With PET-MAD-S 1.6 (machine-learned potential), we obtain for triclinic In$_{4}$Al$_{4}$S$_{7}$I (space group #1) (pair in the close arrangement) an interaction energy of the pair (negative for attraction) of 0.176 eV.